Computed values

alpha-MoB2(10-11) slab, 8.2 Å thick film by DFT (PBEsol) -> calculated E_gap 0.0 eV [measured: bulk MoB2 (hexagonal, P6/mmm): band gap = 0 eV (metallic, no gap)]
WTaSe2Te2 (space group P3m1) by rev-vdW-DF2 -> electronic density of states near the Fermi level (within about 0.4 eV) 0.428 states/eV per atom